freestanding (100)-oriented ZrO2 thin film 6 cation layers thick, cut from the ferroelectric orthorhombic Pca2_1 phase, polar c axis, 1×2 surface cell (51 Å²), unpassivated, 1 Zn_Zr + 1 V_O per cell, Zn in the surface cation layer
functional: r2SCAN+rVV10
remark: not checked against measurements
⟨ECoN⟩ of Zn: 3.4
mean Zn–ligand bond length: 1.927 Å
mean net atomic charge of Zn from Bader analysis: 1.27 e
minimum distance between Zn and the oxygen vacancy: 2.73 Å
mean per-bond change in bond vector at large distances from the dopants: 0.02 Å